r2SCAN meta-GGA predicts that the (0001) surface of V2Mo2Al3 (R-3m) (12.3 Å film) has an avg. NN distance r_NN of 2.558 angstrom, a height difference between the highest and lowest nuclei in the film of 11.27 angstrom and a shortest interatomic distance of 2.439 angstrom.

HSE06 hybrid DFT gives an Al_Ge center in SrLaAuGe (F-43m) (substitution level 1/8) (remark: doubtful: it includes the strain energy of another functional's geometry) a ΔE_sub of 0.99 eV.

optB88-vdW gives the (101) Ti3FeRh2 surface (P4/mmm) (11.2-Å-thick slab) an electronic density of states near the Fermi level (within about 0.2 eV) of 0.852 states/eV per atom.

DFT (PBEsol) gives Ni3InBi (P-6m2) an elastic stiffness c33 of 247.4 GPa, an elastic stiffness c44 of 44.20 GPa, a Hill-averaged Poisson ratio of 0.346, an isotropic aggregate V_P of 4.243 km/s, a shear sound speed (polycrystalline) of 2.060 km/s and a Debye temperature from elastic constants of 273.5 K.

HSE06 hybrid DFT gives Hf2TiSi2 (C2/m) an electronic density of states near the Fermi level (within about 0.4 eV) of 0.437 states/eV per atom.

vdW-DF-cx gives the (100) Hf2NiSi2 surface (P4/mbm) (12.3-Å-thick slab) a vacuum work function of 3.84 eV.

DFT (PBEsol) predicts that a film, in (100) orientation, of BaRhPdSb2 (thickness ≈ 9 Å, indices referred to the ordered cell, Ir substituted for the outermost Rh) has a vacuum work function of 3.87 eV.

r²SCAN+D4 gives an O_N center (next to 2 Ga and 2 In) in ordered In0.25Ga0.75N (Pmm2) (substitution level 1/16) (remark: doubtful) a ΔE_sub of -1.51 eV.

GW (G0W0@PBE) gives the (11-20) SrGaSiH surface (P3m1) (4.2-Å-thick slab) a calculated direct band gap of 2.208 eV.

HSE06 hybrid DFT gives the (11-20) CaHSBr surface (P63mc) (10.8-Å-thick slab) an ionization potential (IP) of 6.88 eV.

HSEsol predicts that the (100) LiMgBN2 surface (I-4m2) (11.3-Å-thick slab) has an EA of 1.95 eV.

mTASK gives the (11-20) Ba2SH2 surface (P-3m1) (8.9-Å-thick slab) (remark: doubtful) a calculated direct band gap of 3.926 eV.

r2SCAN meta-GGA gives the (11-20) ScCuIn surface (P63/mmc) (4.5-Å-thick slab) a vacuum work function of 4.17 eV.

DFT-LDA gives a Sb_Sn center (site 1 of 2) in ordered Sn0.5Ge0.5 (P-4m2) (substitution level 1/16) (remark: doubtful) a ΔE_sub of 0.32 eV.

r2SCAN meta-GGA gives an ultrathin sheet of BiInSb2Te6 an a of 4.304 angstrom, a cell length b of 7.475 angstrom and a geometric thickness (center to center of the outermost atoms) of 7.361 angstrom.

vdW-DF-C09 gives Mg12Zn2In3Ga (P-6) (remark: doubtful: it includes the strain energy of another functional's geometry) a formation energy per atom of -0.11 eV/atom.